Q: What does HSE06 on r2SCAN geometries give for P-site-doped AlP (F-43m) with 7.6×10²⁰ Si atoms per cm³ (3.12% of that sublattice) (periodically repeated neutral impurity with -43m point symmetry, at the pure host's r2SCAN lattice constants, SOC not included) (remark: not checked against measurements; another form is close in energy, and other methods may prefer it; its carriers are neither clearly free nor bound; the valence band edge is ill-defined)?
A: The calculated mean energy of the minority-spin Si p level in the gap above the valence band edge is 0.00 eV, the calculated lowest energy of the minority-spin Si p-like state in the forbidden gap, measured from the valence-band maximum is 0.00 eV, the calculated top of the minority-spin Si p impurity band in the band gap, measured from the valence band maximum is 0.00 eV, the filling of the minority-spin Si p level in the gap is 100 % and the fraction on the silicon atom of the minority-spin Si p level in the gap is 28 %.